Calculated properties

compound; space group; case; functional; remark; result
tetragonal ScPt₆Zn; #123; Ga_Zn, 1 of 4 replaced; BEEF-vdW; -; D(E) averaged from about 0.4 eV below to about 0.4 eV above E_F 0.712 states/eV per atom
tetragonal ScCo₂In; #123; Va_In[0], periodic cell with 32 atoms; HSE06; -; D(E) averaged from about 0.4 eV below to about 0.4 eV above E_F 0.357 states/eV per atom
tetragonal RuPt₂CuAl₈; #89; -; PBEsol; doubtful: the cells may differ in a second way, such as a distortion that only some of them made, so their differences needn't come from the stated change; D(E) averaged from about 0.4 eV below to about 0.4 eV above E_F 0.452 states/eV per atom
TaNbSn4; I422; -; SOGGA; -; "D(E) averaged from about 0.4 eV below to about 0.4 eV above E_F 0.577 states/eV per atom; ΔE_mix vs. I4/mcm TaSn₂ and I4/mcm NbSn₂ -1.426 meV per atom"
rhombohedral Pd₄Ni; #166; Va_Ni[0], periodic cell with 35 atoms; r2SCAN; -; "D(E) averaged from about 0.4 eV below to about 0.4 eV above E_F 1.042 states/eV per atom; degree of spin polarisation around E_F -33.39 %; total magnetic moment per cell 15.83 Bohr magnetons; largest local magnetic moment (spin contribution) 1.141 Bohr magnetons"
tetragonal CaRh₂GaSi; #107; -; BEEF-vdW; -; D(E) averaged from about 0.4 eV below to about 0.4 eV above E_F 0.414 states/eV per atom
WAl5; P6322; Co substituting for W, 12.5% Co; HSEsol; -; D(E) averaged from about 0.4 eV below to about 0.4 eV above E_F 0.179 states/eV per atom
orthorhombic PbO₂; #62; Zr_Pb, 1 of 8 replaced; MS0; doubtful: the average over energy may be far from the value at the Fermi level itself, and can even change the other way; D(E) averaged from about 0.4 eV below to about 0.4 eV above E_F 0.334 states/eV per atom
monoclinic Au₄In₃Sn₃Sb₂; #8; -; r2SCAN; -; D(E) averaged from about 0.4 eV below to about 0.4 eV above E_F 0.389 states/eV per atom
NbVGe2Sb2; P4mm; -; MS-B86bl; -; D(E) averaged from about 0.4 eV below to about 0.4 eV above E_F 0.284 states/eV per atom
tetragonal PtPb₃Bi; #136; Va_Pb[0] (4-fold site), periodic cell with 40 atoms; HSE06; -; D(E) averaged from about 0.4 eV below to about 0.4 eV above E_F 0.387 states/eV per atom
Ti3Cu2O; P4132; -; LDA; -; D(E) averaged from about 0.4 eV below to about 0.4 eV above E_F 0.944 states/eV per atom
trigonal Au₆CuInSn₈; #164; Bi_Sn (site 2 of 4), 1 of 24 replaced; PBEsol; doubtful; D(E) averaged from about 0.4 eV below to about 0.4 eV above E_F 0.364 states/eV per atom
La5GeSi2; Fmmm; -; PBEsol; -; D(E) averaged from about 0.4 eV below to about 0.4 eV above E_F 0.990 states/eV per atom
Zr4HfWPd2Si8; Cm; -; PBEsol; doubtful: the cells may differ in a second way, such as a distortion that only some of them made, so their differences needn't come from the stated change; "D(E) averaged from about 0.4 eV below to about 0.4 eV above E_F 0.463 states/eV per atom; ΔE_mix vs. Pm Zr₂HfPdSi₄ and Pm Zr₂WPdSi₄ 24.65 meV per atom"
YCo4Ga8; I4/mmm; neutral Ga vacancy (14-fold site), 26-atom cell; r2SCAN; -; D(E) averaged from about 0.4 eV below to about 0.4 eV above E_F 0.643 states/eV per atom